When a substitutional tungsten dopant (W$_{Ge}$) in germanium-I (in the growth regime where the defect forms most readily) is calculated with r2SCAN with HSE06 band edges (remark: further charges may be stable), the E$_{f}$(q = 0, E$_{F}$ = E$_{VBM}$) is 3.46 eV, the E$_{f}$(q = -1, E$_{F}$ = E$_{VBM}$) is 4.10 eV, the E$_{f}$(q = -2, E$_{F}$ = E$_{VBM}$) is 5.16 eV, the E$_{f}$(q = -3, E$_{F}$ = E$_{VBM}$) is 6.36 eV and the E$_{f}$(q = -4, E$_{F}$ = E$_{VBM}$) is 7.20 eV.